Computed values

Within harmonic transition-state theory on optB88-vdW//rev-vdW-DF2, the reaction Mo((CH3)3CN)2Cl2* → Mo((CH3)3CN)Cl2* + (CH3)3CN* on Mo(110) precovered with 2.3 (CH3)3CN per nm² (1.75 nm² cell) (remark: the same calculation in rev-vdW-DF2 missed its lab check on clean surfaces' barriers; the barrier may be too high, as the path starts above the reactants' lowest state; may be too fast, as any rise to the separated fragments isn't counted) is found to have a log10 of the reactive sticking coefficient at 300 °C, neglecting site blocking by the layer of 0.0.
Within harmonic transition-state theory on r2SCAN+rVV10//rev-vdW-DF2, the reaction Rh(CH2CHCHCH2)(Cp)* → Rh(Cp)* + CH2CHCHCH2* on Rh(111) precovered with 10.2 O per nm² (1.57 nm² cell) (remark: the same calculation in rev-vdW-DF2 missed its lab check on clean surfaces' barriers; any barrier to entering the layer is left out; DFT didn't follow the whole path; the slab's lower magnetic state isn't used; may be too fast, as any rise to the separated fragments isn't counted) is found to have a log10 of the reactive sticking coefficient at 300 °C, neglecting site blocking by the layer of 0.0.
the reaction Al(N(CH3)2)3* → Al(N(CH3)2)2* + N(CH3)2* on Al-terminated θ-CuAl2(001) precovered with 15.9 Al per nm² (A = 1.83 nm²) was studied in harmonic transition-state theory on optB88-vdW//rev-vdW-DF2 (remark: the same calculation in rev-vdW-DF2 missed its lab check on clean surfaces' barriers; the surface itself rearranges; may be too fast, as any rise to the separated fragments isn't counted), where its log₁₀ of the surface reaction probability per collision from the gas phase at 300 °C equals 0.0.
the CH₃CH₂OH* → CH₃CHOH* + H* step on an Ru(0001) slab with 1.9 chd per nm² already adsorbed (1.59 nm² cell, chd: 1,3-cyclohexadiene) was studied in harmonic transition-state theory on RPBE//rev-vdW-DF2 (remark: any barrier to entering the layer is left out), where its log10 of the reactive sticking coefficient at 300 °C, neglecting site blocking by the layer equals -13.9.
the reaction Ir(C2H4)2(acac)* → Ir(CH3C(O)CC(CH3)O)(C2H4)2* + H* on Ir(211) precovered with 2.2 B per nm² (1.82 nm² cell, acac: acetylacetonate) was studied in harmonic transition-state theory on optB88-vdW//rev-vdW-DF2 (remark: the same calculation in rev-vdW-DF2 missed its lab check on clean surfaces' barriers; may be too fast, as any rise to the separated fragments isn't counted), where its log₁₀ of the surface reaction probability per collision from the gas phase at 300 °C equals 0.0.
the reaction Ni(iPr-amd)2* → Ni(CH3CH(CH3)NC(CH2)NCH(CH3)CH3)(iPr-amd)* + H* on Ni/Si-terminated NiSi(111) precovered with 3.9 Cl per nm² (1.54 nm² cell, iPr-amd: N,N'-diisopropylacetamidinate) was studied in harmonic transition-state theory on optB88-vdW//rev-vdW-DF2 (remark: the same calculation in rev-vdW-DF2 missed its lab check on clean surfaces' barriers; the saddle has no imaginary mode on a rigid slab; the surface itself rearranges; the layer rearranges into a higher form than its reference, and a lower one may exist; the search may have missed a lower arrangement of the layer; may be too fast, as any rise to the separated fragments isn't counted), where its log10 of the reactive sticking coefficient at 300 °C, neglecting site blocking by the layer equals -1.2.
Within harmonic transition-state theory on optB88-vdW//rev-vdW-DF2, the reaction Ti(CH3)2Cp2* → Ti(CH3)2(Cp)* + (Cp)* on Si-terminated C54-TiSi2(111) precovered with 8.8 Si per nm² (1.82 nm² cell) (remark: the same calculation in rev-vdW-DF2 missed its lab check on clean surfaces' barriers; the search may have missed a lower arrangement of the layer; may be too fast, as any rise to the separated fragments isn't counted) is found to have a log₁₀ of the surface reaction probability per collision from the gas phase at 300 °C of -8.9.
Within harmonic transition-state theory on RPBE//rev-vdW-DF2, the reaction CoCp(CO)2* → Co(cyclo[CCHCHCHCH])(CO)2* + H* on Co/Si-terminated CoSi(100) precovered with 6.4 Cl per nm² (1.56 nm² cell) (remark: any barrier to entering the layer is left out; may be too fast, as any rise to the separated fragments isn't counted) is found to have a log10 of the reactive sticking coefficient at 300 °C, neglecting site blocking by the layer of -23.1.
the reaction SiH3N(CH3)2* → SiH2N(CH3)2* + H* on Si-terminated IrSi(011) (axes b < a < c) precovered with 3.8 PF3 per nm² (A = 1.57 nm²) was studied in harmonic transition-state theory on RPBE//rev-vdW-DF2 (remark: the layer rearranges into a higher form than its reference, and a lower one may exist; any barrier to entering the layer is left out; may be too fast, as any rise to the separated fragments isn't counted), where its log10 of the reactive sticking coefficient at 300 °C, neglecting site blocking by the layer equals -19.9.